Task: estimate the r²SCAN+rVV10 result for an N atom (bonded to 2 H and C, and to Co of the surface) of intact adsorbed BuNH2 on Co(0001) (clean surface) (coverage 1.19 per nm²).
Answer: bond length d(N-H) 1.02 Å, bond length d(N-C) 1.48 Å, adsorbate–substrate bond distance d(N–Co) 2.10 Å and height along the surface normal, measured from the adsorbate-free slab's topmost heavy atom 2.3 Å